DFT results

According to PBEsol ΔSCF on r²SCAN+rVV10 geometries, a surface Ni atom (bonded to 4 Si, and to Cl and Hf of the adsorbate; 0.3 Å above the adsorbate-free surface's top heavy atom) beside intact adsorbed HfCl4 on pristine (010) facet of Pnma NiSi (smallest lattice constant b) (coverage 0.89 per nm²) (remark: its lab check passed, but had no case like this; the thin slab distorts; the surface is metastable, as it has a lower form) has a Ni 2p3/2 binding energy shift relative to the substrate peak of -0.70 eV.